First-principles data

At the r2SCAN+U level, NaMn2O4 (Pmma, no. 51) shows a maximum local moment m_max of 3.34 μ_B, a magnetic polarization J of 0.00 T and a ferromagnetic stabilization energy relative to the lowest competing magnetic order of -22 meV per magnetic atom.